Computed values

cubic CaO(100) on top of cubic GeTe(100) by r²SCAN+rVV10 => work of separation per unit area 0.432 J m⁻², shortest interfacial contact distance 3.26 Å, interface dipole Δ -0.749 eV